Nb on Si's site in β-Si3N4 [P63/m] was studied in DD-RSH-CAM (remark: the carriers may be the host's own; a charge may not be stable; a further charge may be stable; this method missed its lab check), where its minimum stable charge state equals -5 e.